Simulation summary

HSE06 run on 4H-silicon carbide, Si-site As paired with Si-site vanadium, 4H polytype, charge 0, spin 1, on the hexagonal site of Si and the quasi-cubic site of Si, about Cs symmetry, nucleus: Si with 4 C at 1.84 to 1.90 Å, 3.09 Å from the atom with the most spin, mean of 2 alike (remark: the isotropic part lacks core polarization) finished: ²⁹Si HFC Axx (principal value of smallest magnitude) = -13.4 MHz, ²⁹Si A-tensor principal component of second-largest magnitude = -13.6 MHz, ²⁹Si A-tensor eigenvalue of greatest magnitude = -16.0 MHz
HSE06 run on silicon (Si), As_Si–S_Si center, charge 0, spin 1/2, about Cs symmetry, nucleus: Si with 4 Si at 2.35 to 2.37 Å, 3.75 Å from the atom with the most spin, mean of 2 alike (remark: the cell is far too small for this state; the isotropic part lacks core polarization) finished: ²⁹Si HFC Axx (principal value of smallest magnitude) = -16.9 MHz, ²⁹Si A-tensor principal component of second-largest magnitude = -18.1 MHz, ²⁹Si A-tensor eigenvalue of greatest magnitude = -20.1 MHz
HSE06 run on beta-silicon nitride, Hf_Si–Si_N center, charge -2, spin 1/2, on the N site with 3 Si at a mean 1.74 Å, about C1 symmetry, nucleus: Si with 1 N at 2.21 Å and 2 Si at 2.39 to 2.46 Å, part of the defect and with the most spin (remark: the isotropic part lacks core polarization) finished: ²⁹Si HFC Axx (principal value of smallest magnitude) = 50.2 MHz, ²⁹Si A-tensor principal component of second-largest magnitude = 57.9 MHz, ²⁹Si A-tensor eigenvalue of greatest magnitude = -101 MHz
HSE06 run on zircon-type hafnium silicate, F_O–P_Si center, charge -1, spin 1/2, about C1 symmetry, nucleus: Si with 4 O at 1.66 to 1.74 Å and 1 P at 2.45 Å, 2.45 Å from the atom with the most spin (remark: this charge is never the stable one; the isotropic part lacks core polarization) finished: ²⁹Si HFC Axx (principal value of smallest magnitude) = -30.6 MHz, ²⁹Si A-tensor principal component of second-largest magnitude = -30.7 MHz, ²⁹Si A-tensor eigenvalue of greatest magnitude = -43.3 MHz